When (NH3OH)2SiF6·2H2O [C2/c] is calculated with r2SCAN+rVV10, the mean Bader charge (N) is -0.61 e, the mean Bader charge (H) is 0.59 e, the mean Bader charge (Si) is 3.41 e, the mean Bader charge (O) is -1.01 e and the mean Bader charge (F) is -0.86 e.